RPBE on r²SCAN geometries run on clean Si(100) surface with the p(2×2) buckled-dimer reconstruction, one impact of a neutral 50 eV Ar atom, incident at 55° from the normal, on a line that passes 0.80 Å from Si at the top and 1.31 Å from Si 1.4 Å below the top, slab at 0 K (remark: not checked against measurements; not converged with the k-mesh; one trajectory, not a mean) finished: net energy change of the relaxed slab plus any departed species at rest, relative to the pristine slab and the free projectile = 4.63 eV